Task: estimate the r2SCAN meta-GGA result for CaO₃ (Aea2).
Answer: centre wavenumber of the strongest Raman band 928 cm⁻¹, percentage contribution of the strongest mode to the total integrated Raman intensity 28, Raman scattering efficiency S of the strongest mode 160 ×10⁻⁹ per cm per sr, Raman scattering efficiency integrated over the whole spectrum 580 ×10⁻⁹ per cm per sr and average electronic dielectric constant 3.01

Q: What does r2SCAN meta-GGA give for chalcopyrite GaAgSe₂ (T = 300 K)?
A: The frequency ω at which the normalized cumulative κ_L reaches 50% is 32 cm⁻¹ and the frequency ω at which the normalized cumulative κ_L reaches 90% is 98 cm⁻¹.